Ti2TaCo (P4/mmm) / MACE-MPA-0 (machine-learned potential) / average volume per atom: 15.3 Å³/atom
TiTaNi2AlSi3 (Pmm2) / LDA / average volume per atom: 13.0 Å³/atom